First-principles data

[DFT-PBE] Fe4CaSb12 skutterudite: density of states within about 0.4 eV of the Fermi energy = 0.523 states/eV per atom, DOS spin polarization near E_F = -55.25 %, maximum local spin moment = 0.516 μB
[DFT-r2SCAN] Ta2NbPS10 (Pmm2), at 1.5 GPa (remark: doubtful: the cells may differ in a second way, such as a distortion that only some of them made, so their differences needn't come from the stated change): density of states within about 0.4 eV of the Fermi energy = 0.376 states/eV per atom
[DFT-PBEsol] Ga4VNbSc2Sb4 (#21), fixed Sc2NbVAl4Sb4 cell: density of states within about 0.4 eV of the Fermi energy = 0.531 states/eV per atom, maximum local spin moment = 0.142 μB
[DFT-PBE] Al8NiCo2Fe (#123), under 4 GPa: density of states within about 0.4 eV of the Fermi energy = 0.584 states/eV per atom
[GFN1-xTB (tight binding)] Mo3TaS8 (#44): density of states within about 0.4 eV of the Fermi energy = 0.320 states/eV per atom
[DFT-PBE] Pt2CoRuSi8 (#10): density of states within about 0.4 eV of the Fermi energy = 0.270 states/eV per atom
[DFT-PBEsol] RbOs2O6 (Fd-3m), -1.5% biaxial strain in the (001) plane: density of states within about 0.4 eV of the Fermi energy = 0.601 states/eV per atom, total energy per atom referenced to zero strain = 5.491 meV atom⁻¹, mean biaxial stress (tension positive) = -3.837 GPa
[DFT-r2SCAN] Nb2TaTi3C6 (#10), [100], [001] shear strain component = +1.5%: density of states within about 0.4 eV of the Fermi energy = 0.282 states/eV per atom, total energy per atom referenced to zero strain = 1.671 meV atom⁻¹, shearing stress = 3.343 GPa
[AM05] orthorhombic palladium diselenide: density of states within about 0.4 eV of the Fermi energy = 0.591 states/eV per atom
[DFT-PBEsol] NiCo3Si8 (#65), +2% [010] uniaxial strain, lateral dimensions fixed: density of states within about 0.4 eV of the Fermi energy = 0.267 states/eV per atom, total energy per atom referenced to zero strain = 3.827 meV atom⁻¹, stress along the uniaxial loading direction (positive for tension) = 4.835 GPa
[DFT-PBEsol] Mo3Ta2HfC6 (#6): density of states within about 0.4 eV of the Fermi energy = 0.404 states/eV per atom
[GFN1-xTB (tight binding)] Nb2S3Se (#187): density of states within about 0.4 eV of the Fermi energy = 1.026 states/eV per atom
[DFT (LDA)] Nb3HfO8 (#12), fixed HfV3O8 cell: density of states within about 0.4 eV of the Fermi energy = 0.518 states/eV per atom
[DFT-PBEsol] PtCoMn (#107), (100) plane strained biaxially by +1.5%: density of states within about 0.4 eV of the Fermi energy = 1.182 states/eV per atom, maximum local spin moment = 2.884 μB, total energy per atom referenced to zero strain = 0.054 meV atom⁻¹, mean biaxial stress (tension positive) = 0.627 GPa
[DFT-PBEsol] Fe2Mn (#12): density of states within about 0.4 eV of the Fermi energy = 1.141 states/eV per atom, maximum local spin moment = 1.423 μB
[DFT-PBE] Ti2TaBa3O9 (#123), [100], [001] shear strain component = +1.12% (remark: doubtful): density of states within about 0.4 eV of the Fermi energy = 0.196 states/eV per atom
[PW91] VTiW2O8 (#47), (001) plane strained biaxially by +1.5% (remark: doubtful): density of states within about 0.4 eV of the Fermi energy = 0.646 states/eV per atom
[r2SCAN+rVV10] Ti3HfSi4 (#6), ordered Pm structure with 40% unlike-atom pairs: density of states within about 0.4 eV of the Fermi energy = 0.337 states/eV per atom
[BLYP] Ca3AsNbO7 (#107): density of states within about 0.4 eV of the Fermi energy = 0.067 states/eV per atom
[rev-vdW-DF2] Mo2W2SeTe7 (#6), (001) plane strained biaxially by +2%: density of states within about 0.4 eV of the Fermi energy = 0.334 states/eV per atom
[DFT-PBEsol] PtAu (Imma): density of states within about 0.4 eV of the Fermi energy = 0.723 states/eV per atom
[DFT (LDA)] Mo3Si5C8 (P3m1), +2% biaxial strain in the (10-10) plane: density of states within about 0.4 eV of the Fermi energy = 0.394 states/eV per atom, total energy per atom referenced to zero strain = 10.96 meV atom⁻¹, mean biaxial stress (tension positive) = 8.776 GPa
[RPBE+D3] BiCu4As3S4 (#6), +1.6% biaxial strain in (001), no Poisson relaxation (remark: doubtful: the average over energy may be far from the value at the Fermi level itself, and can even change the other way): density of states within about 0.4 eV of the Fermi energy = 0.122 states/eV per atom
[r2SCAN+rVV10] WTiMo2Te8 (Pmm2): density of states within about 0.4 eV of the Fermi energy = 0.386 states/eV per atom
[PBE+D3(BJ)] Sn3Cd3Zn2O8 (#99): density of states within about 0.4 eV of the Fermi energy = 0.187 states/eV per atom
[optB88-vdW] MoWTe4 (#31), (001) plane strained biaxially by +0.5%: density of states within about 0.4 eV of the Fermi energy = 0.326 states/eV per atom
[DFT-PBEsol] Ni8GeSi7 (#6), uniaxial strain ∥ [100]: +3%: density of states within about 0.4 eV of the Fermi energy = 0.290 states/eV per atom, stress along the uniaxial loading direction (positive for tension) = 2.660 GPa
[DFT-PBEsol] Al4Cu3Ni5 (#156), fixed Ni5Cu3In4 cell: density of states within about 0.4 eV of the Fermi energy = 0.586 states/eV per atom
[WC] TiMoN2 (P3m1), -1.5% biaxial strain in the (10-10) plane: density of states within about 0.4 eV of the Fermi energy = 0.400 states/eV per atom
[DFT-PBE] Ni2PdTiSi8 (#65): density of states within about 0.4 eV of the Fermi energy = 0.426 states/eV per atom
[DFT-PBE] V2TiWO8 (#10), uniaxial strain ∥ [001]: -3%: density of states within about 0.4 eV of the Fermi energy = 0.475 states/eV per atom, DOS spin polarization near E_F = 78.69 %, maximum local spin moment = 1.390 μB, total energy per atom referenced to zero strain = 4.752 meV atom⁻¹, stress along the uniaxial loading direction (positive for tension) = -4.476 GPa
[DFT-r2SCAN] Cr3Mo4TiN8 (#156), under 6 GPa: density of states within about 0.4 eV of the Fermi energy = 0.523 states/eV per atom